{"compound": "pseudomorphic Al₀.₂₅Ga₀.₇₅N layer on a GaN(0001) substrate", "system": "Ga atom (bonded to 4 N at 1.92 to 1.95 Å; 3.8 Å from the defect's centre; 6.2 Å into the GaN from the interface at the Ga face (0001) of GaN) at interstitial H (charge -1; 2.9 Å into the GaN from the interface at the Ga face (0001) of GaN) in a stack", "method": "PBEsol ΔSCF on HSE06 geometries", "remark": "atoms' shifts narrowly missed their lab check; one small model of the interface; the alloy is an ordered stand-in", "Ga 2p binding energy shift referenced to the average in the interior of defect-free GaN [eV]": -0.41, "Ga 2p binding energy shift due to initial-state effects, relative to the line averaged over the GaN interior before the defect is introduced [eV]": -0.40, "Ga 2p final-state shift vs. the average peak position in the interior of the pristine GaN [eV]": -0.01}